BeCd3S4 [I-42m, tetragonal], same cell size and shape as BeCd3Se4
functional: HISS+SOC
calculated bandgap: 2.68 eV

NaAlO2 [I-42d, tetragonal]
functional: optB88-vdW
mean atomic volume: 12.3 A^3/atom

Pt4Ni6LiAu [I4/mmm, tetragonal], same cell size and shape as Pt4Pd6LiAu
functional: HSE12s
mean density of states in a window of roughly ±0.4 eV centred on EF: 0.373 states/eV per atom
degree of spin polarisation around EF: -23.83 %
largest single-site spin moment (m_max): 1.630 μ_B

BaLa3Pd [Pm-3m, cubic]
functional: DFT-LDA
mean atomic volume: 37.4 A^3/atom

TiIr2Al [Fm-3m, cubic], same cell size and shape as TiCo2Al
functional: GGA-PBEsol
mean density of states in a window of roughly ±0.2 eV centred on EF: 1.069 states/eV per atom
mean magnitude of the group velocity on the Fermi surface: 2.496 10⁵ m/s

BeGeN2 [I-42d], +0.8% biaxial strain in the (100) plane
functional: r²SCAN
lattice constant c: 8.507 Å
mass density: 4.889 g/cm^3
average nearest-neighbor distance: 1.802 Å
minimum distance from Be to its nearest neighbors: 1.780 Å
longest center-to-vertex distance in the Be coordination polyhedron: 1.782 Å
ε⊥ (normal to the (100) plane): -0.681 %

Hf2MoNi [P4/mmm, tetragonal]
functional: HSE
Debye temperature from elastic constants: 278.6 K

Hg3BeSe2Te2 [R3m, rhombohedral]
functional: optPBE-vdW
mean density of states in a window of roughly ±0.2 eV centred on EF: 0.054 states/eV per atom

NaHgSe [C2/m, monoclinic]
functional: GGA-PBEsol
remark: doubtful
one-third of the trace of the high-frequency dielectric tensor: 6.984
long-wavelength refractive index n∞ averaged over polarisation directions: 2.643

Ag3AsSe4 [P-43m, cubic]
functional: GGA-PBEsol
softest optical mode frequency at q = 0 (negative if unstable): 19.71 cm^-1

HfFe4Pd [F-43m, cubic]
functional: r²SCAN
remark: without LO-TO splitting
top zone-centre optical mode: 368 cm^-1

FeB-type TiSi [Pnma, orthorhombic], +1.6% (100) biaxial strain, out-of-plane dimension fixed
functional: HSE
remark: without LO-TO splitting
top zone-centre optical mode: 447 cm^-1